Simulation summary

[DFT-HSE06] Cd2Hg2S3Se (Pm), substitutional chlorine on the selenium site, 1 of 4 replaced: substitution energy = 0.19 eV
[DFT-PBEsol] C14 Laves phase NbCo2, substitutional iridium on the cobalt site (site 1 of 2), 1 of 24 replaced: substitution energy = -0.49 eV
[rMS-RPBEl] Sr2IrPt3Ge4 (C222), substitutional barium on the strontium site, 1 of 6 replaced (remark: doubtful: it includes the strain energy of another functional's geometry): substitution energy = 0.33 eV
[AM05] Ga3AlP3Sb (Amm2), substitutional tin on the aluminum site, 1 of 4 replaced (remark: doubtful: it includes the strain energy of another functional's geometry): substitution energy = 1.38 eV
[vdW-DF3-opt1] T′-La2CuO4 (I4/mmm), Ca substituting for Cu, 1 in 5 (remark: doubtful: it includes the strain energy of another functional's geometry): substitution energy = -4.29 eV
[DFT-HSE06] CaV4O10 (Pm), substitutional hafnium on the vanadium site (site 2 of 4), 1 of 8 replaced (remark: doubtful: it includes the strain energy of another functional's geometry): substitution energy = -1.25 eV
[AM05] Yb7Au3 (P63mc), Zr substituting for Yb (site 1 of 3), 1 in 28 (remark: doubtful: it includes the strain energy of another functional's geometry): substitution energy = 1.51 eV
[MACE-MPA-0+D3(BJ) (machine-learned potential)] WMoS3Se (P-6m2), substitutional vanadium on the tungsten site (site 2 of 2), 1 of 6 replaced: substitution energy = 0.04 eV
[DFT-HSE06] Ba4SeTe3 (Cmmm), substitutional phosphorus on the selenium site, 1 of 4 replaced (remark: doubtful: it includes the strain energy of another functional's geometry): substitution energy = 3.41 eV
[SevenNet-0 (machine-learned potential)] Nb5Si3 (Fmmm), substitutional gallium on the silicon site (9-fold site), 1 of 12 replaced: substitution energy = 0.99 eV
[MACE-MPA-0 (machine-learned potential)] Na3InCl6 (R3), substitutional mercury on the sodium site (site 3 of 3), 1 of 9 replaced: substitution energy = 3.47 eV
[N12] SnS2 (I41/amd), substitutional ruthenium on the tin site, 1 of 8 replaced: substitution energy = 0.94 eV
[r²SCAN+SOC] PdWP2 (P63/mmc), substitutional selenium on the phosphorus site, 1 of 16 replaced: substitution energy = 0.59 eV
[r²SCAN+D3(BJ)] Ti2GaN (P63/mmc), Sb substituting for Ti, 1 in 16: substitution energy = 5.12 eV
[PET-OMat-S (machine-learned potential)] Co3NiAl4 (P4/mmm), substitutional copper on the cobalt site (site 2 of 2), 1 of 12 replaced: substitution energy = 0.86 eV
[DFT-r2SCAN] Ba3InSe4Br (Fmmm), substitutional iodine on the bromine site, 1 of 4 replaced: substitution energy = 0.86 eV
[DFT-PBEsol] MoN (P63/mmc), substitutional lanthanum on the molybdenum site (site 1 of 2), 1 of 16 replaced (remark: doubtful): substitution energy = 1.22 eV
[DFT-HSE06] Cs3IrO4 (I4/mmm), S substituting for O, 1 in 16: substitution energy = 1.48 eV
[WC] Hg2SeTe (P3m1), substitutional phosphorus on the tellurium site (site 1 of 3), 1 of 9 replaced: substitution energy = 0.34 eV
[DFT (LDA)] Zn4SSe3 (P-4m2), substitutional copper on the zinc site (next to 4 Se), 1 of 16 replaced (remark: doubtful: it includes the strain energy of another functional's geometry): substitution energy = 1.46 eV
[PET-MAD-S 1.6+D3(BJ) (machine-learned potential)] Ti2Pt3S5Se5 (P1), substitutional bismuth on the titanium site (next to 3 S and 3 Se), 1 of 4 replaced: substitution energy = 3.82 eV
[DFT-HSE06] Ba3YSb3 (C2/c), substitutional rubidium on the barium site (4-fold site), 1 of 12 replaced: substitution energy = 2.12 eV
[r²SCAN+rVV10] antiperovskite Ca3GeN, substitutional silicon on the germanium site, 1 of 8 replaced: substitution energy = 0.56 eV
[r²SCAN+SOC] TaAl (I41/amd), substitutional gallium on the aluminum site, 1 of 18 replaced: substitution energy = 0.14 eV